{"compound": "triclinic Hg3GeO4", "space_group": "P1, #1", "method": "DFT-r2SCAN", "incompressibility [GPa]": 37}
{"compound": "orthorhombic LaRu2AsN", "space_group": "Cmcm, #63", "system": "neutral N vacancy (V_N)", "method": "DFT-r2SCAN", "vacancy-induced change in total magnetic moment [Bohr magnetons]": 0.00}